{"compound": "freestanding 2H-WSe2 (monolayer, 4% biaxial tensile strain) with one adsorbed W atom", "method": "rev-vdW-DF2", "remark": "the adatom has sunk in, nearly as a split interstitial; the same atoms are lower as another defect; not checked against measurements", "formation energy when neutral (from bcc W) [eV]": 5.13, "formation energy when neutral (W-rich) [eV]": 5.13, "formation energy when neutral (Se-rich) [eV]": 6.49}
{"compound": "C_S in free-standing monolayer 2H-MoS2 under 2% biaxial compressive strain", "method": "r²SCAN+rVV10", "remark": "not checked against measurements", "formation energy when neutral (from graphite and α-S) [eV]": 3.88}